Calculated properties

compound & space group & system & theory & remark & result \\
\hline
MnCO3 (manganous carbonate) & P2/c & neutral Mn monovacancy (V_{Mn}), 40-atom cell, chemical potentials of the pure elements & DFT-LDA & not the ground state; doubtful: it includes the strain energy of another functional's geometry & defect formation energy 2.39 eV \\
AuGeAs2 & I-42d & Cu substitutional on Au (Cu_{Au}), 1 out of 8 & HSE06 hybrid DFT & - & ΔE_sub -0.16 eV \\
zirconium niobium molybdenum nitride (Zr3Nb2MoN6) & P3m1 & Ta substitutional on Nb (Ta_{Nb}) (site 2 of 2), 1 out of 8 & r2SCAN+SOC & - & near-Fermi-level density of states (DOS, window half-width ≈ 0.4 eV) 0.385 states/eV per atom \\
Zr-Nb-Ni-Sn compound Zr4NbNi5Sn5 & R3m & Cd substitutional on Sn (Cd_{Sn}) (site 5 of 5), 1 out of 15 & rev-vdW-DF2 & doubtful: it includes the strain energy of another functional's geometry & ΔE_sub 1.21 eV \\
ordered ScZrSe2.5S0.5 & Pm & - & SevenNet-0 (machine-learned potential) & - & speed of sound (shear waves, polycrystal) 2.211 km/s; elastic Debye temperature θ_D 250.3 K \\
BaCa3Pd & Pm-3m & neutral Pd vacancy, 40-atom cell, from the pure elements & SevenNet-0 (machine-learned potential) & - & defect formation energy 1.40 eV \\
V-Pd compound VPd & - & (001)-oriented film, slab thickness of about 12 Å & HSE03 & - & work function Φ 4.93 eV \\
GdBiO3 & Cm & - & r2SCAN meta-GGA & - & total magnetic moment per atom 1.40 μB/atom \\